Simulation summary

an N dangling bond (backed by two Si) near the interface of Si3N4 on the polar faces of Al0.25Ga0.75N (3.4 Å into the amorphous Si3N4 from interface 2, the N face, (000-1), of Al0.25Ga0.75N against Si3N4) was studied in DFT-HSE06 (remark: one site in one model; this method missed its lab check), where its vertical level above valence band of Al0.25Ga0.75N (charge 0 to -1) equals 2.88 eV, its relaxation energy after the vertical transition (charge 0 to -1) equals 0.92 eV, its vertical level above valence band of Al0.25Ga0.75N (charge -1 to 0) equals 1.16 eV, its relaxation energy after the vertical transition (charge -1 to 0) equals 0.80 eV and its mass-weighted displacement ΔQ between the charge states (0/-1) equals 1.5 amu^½ Å.